DFT results

formula  symmetry  theory  Θ_D (elastic) [K]
Sc₂Al₃In₃O₁₂  R3, no. 146  MACE-MPA-0 (machine-learned potential)  586.9
Si₂SnC  P31m, no. 157  r2SCAN  529.6
SrPbO3  Imma  SevenNet-0 (machine-learned potential)  319.4
perovskite MgGeO₃  -  PBEsol  740.8
Cd₂ZnTe₃  Pm, no. 6  PET-OMAD-S (machine-learned potential)  176.5
ScAlN2  P4/mmm  MACE-MPA-0 (machine-learned potential)  931.0
IrNi₂Pt₂Al₅  Cm, no. 8  MACE-MPA-0 (machine-learned potential)  357.4
zinc-blende SiGe  -  PET-OMat-S (machine-learned potential)  438.9
K₆InAs₃  P2₁/m, no. 11  PET-OMat-S (machine-learned potential)  129.4
Zn3HgTe4  P-43m  Stillinger-Weber (force field)  190.2
Cs₄I₃Br  Pm3̄m, no. 221  PBEsol  97.49
Al3GaTe3Se  Immm  SevenNet-l3i5 (machine-learned potential)  271.3
BaSrHfTiO₆  Pmmm, no. 47  PBEsol  554.0
Si₃Ge  P4̄m2, no. 115  SevenNet-l3i5 (machine-learned potential)  454.5
NiRu3Si8  Pm-3m  PET-OMat-S (machine-learned potential)  414.0
Th2Al5Pt  Amm2  MACE-MPA-0 (machine-learned potential)  257.2